Calculated properties

crystal & system & functional & remark & result \\
\hline
Re diffusing along the Σ11 (113)[1-10] STGB of fcc Rh & - & DFT (r2SCAN) & this method missed its lab check; not relaxed in its magnetic state & activation energy in the easiest direction minus the bulk value -1.61 eV; Ea,gb(min) − Ea,bulk + ΔE_seg -1.62 eV \\
Mg diffusion along the Σ7 (321)[-111] symmetric tilt grain boundary in fcc Al & - & RPBE & the same calculation in r2SCAN missed its lab check; may depend on the cell's width & activation energy in the easiest direction minus the bulk value -0.09 eV; Ea,gb(min) − Ea,bulk + ΔE_seg -0.42 eV \\
O GB diffusion in bcc Mo (along the Σ3(111)[1-10] STGB) & - & DFT (r2SCAN) & this method missed its lab check; the path in the bulk is nearly flat, and its top is unsure & activation energy in the easiest direction minus the bulk value 1.62 eV; Ea,gb(min) − Ea,bulk + ΔE_seg -1.05 eV \\
ruthenium diffusing along a symmetric Σ3 (111)[1-10] tilt boundary in FCC iridium & - & RPBE & the same calculation in r2SCAN missed its lab check; not relaxed in its magnetic state & activation energy in the easiest direction minus the bulk value -0.72 eV; Ea,gb(min) − Ea,bulk + ΔE_seg -0.75 eV \\
Co diffusion along the Σ27 (115)[1-10] symmetric tilt grain boundary in fcc Cu & - & DFT (PBEsol) & the same calculation in r2SCAN missed its lab check; may depend on the cell's width & activation energy in the easiest direction minus the bulk value -0.87 eV; Ea,gb(min) − Ea,bulk + ΔE_seg -0.82 eV \\
Si self-diffusion along the Σ9 (221)[1-10] symmetric tilt grain boundary in diamond-cubic Si & charge 0 & DFT (r2SCAN) & not checked against measurements; not relaxed in its magnetic state & activation energy in the easiest direction minus the bulk value -0.91 eV \\
Zn transport along the (10-12)/[1-210] symmetric tilt grain boundary in hexagonal close-packed Ru & - & DFT (r2SCAN) & this method missed its lab check; may depend on the cell's width & activation energy in the easiest direction minus the bulk value -1.20 eV; Ea,gb(min) − Ea,bulk + ΔE_seg -1.76 eV \\